compound  symmetry  system  functional  remark  result
LaSiGeNbO₈  I-4m2, No. 119  -  PBE  doubtful: it includes the strain energy of another functional's geometry  E_mix (ref. LaSi₂NbO₈ and LaGe₂NbO₈, both I-4m2) -8.745 meV/atom
chalcopyrite CuInSe₂  -  zinc substitutional on indium, 1 in 8  r2SCAN  -  lattice parameter a 5.758 Å; cell parameter along the c axis 11.66 Å; average distance from the dopant site to its 4 nearest neighbors 2.474 Å; relative variation of the volume per atom -1.750 %
AlB₃P₂As₂  R3m, No. 160  neutral aluminum vacancy defect, 32-atom cell, from the pure elements  LDA  -  formation energy E_f 1.47 eV
Bi₄AsTeSe₃Br  Cm, No. 8  -  PET-OMat-S+D3(BJ) (machine-learned potential)  -  polycrystalline shear modulus in the Voigt-Reuss-Hill approximation 15.60 GPa; Young's modulus (Voigt–Reuss–Hill average) 39.49 GPa; maximum zone-centre vibrational frequency of the computational cell 172.4 cm^-1; E_mix (ref. Bi₄AsTe₄Br and Bi₄AsSe₄Br, both C2/m) 3.525 meV/atom
Lu₂GeSiO₇  Cm, No. 8  -  PBEsol  doubtful  harmonic mean of the directional hole effective masses 3.058 m₀
BeCd₅  R32, No. 155  -  PBEsol  -  ρ 8.358 g/cm³; mean distance to the closest neighbouring atom 2.875 Å; lattice parameter a 5.361 Å; cell parameter along the c axis 13.68 Å; average distance between Be and its 12 nearest neighbours 2.977 Å; average distance between Cd and its 12 nearest neighbours 3.004 Å
CsK₃Ag₂SbBi  Pm, No. 6  -  PET-MAD-S 1.6 (machine-learned potential)  -  enthalpy of formation -0.46 eV/atom
SnGeSi₄  C222₁, No. 20  -  AM05  -  enthalpy of formation 0.08 eV/atom
Ni3In2S2  R-3m  neutral N interstitial, 28-atom cell, from the pure elements  PBEsol  doubtful: it includes the strain energy of another functional's geometry  formation energy E_f 2.22 eV
LiBeAs  P4/nmm, No. 129  phosphorus substitutional on arsenic, 1 in 8  HSE06  -  calculated width of the largest electronic gap close to EF 1.656 eV; calculated energy separation between the highest filled and lowest empty states 1.656 eV
HfSnS₄  P3m1, No. 156  neutral sulfur vacancy defect (site 3 of 4), 24-atom cell  PBE0  doubtful: the moment doesn't fit the electron count, so bands are partly filled on this k-mesh  calculated width of the largest electronic gap close to EF 1.098 eV; calculated energy separation between the highest filled and lowest empty states 0.000 eV; net spin magnetisation per cell 1.5 μB; maximum site-projected spin moment 0.185 μB
InGaPSb  R3m, No. 160  (11-20) surface plane, 8.6 Å film  LDA  -  ionization energy 4.90 eV